{"compound": "RhPd₂Se₆", "space_group": "C2/m", "method": "r2SCAN+rVV10", "monolayer thickness excluding van der Waals radii [angstrom]": 2.78, "bulk layer spacing d [angstrom]": 5.40, "shortest interlayer contact [angstrom]": 3.10}
{"compound": "BiCuP2Se6", "space_group": "R-3", "method": "r2SCAN+rVV10", "monolayer thickness excluding van der Waals radii [angstrom]": 3.57, "single-layer strain on separation from the parent crystal [%]": 0.0, "bulk layer spacing d [angstrom]": 6.74, "shortest interlayer contact [angstrom]": 3.77}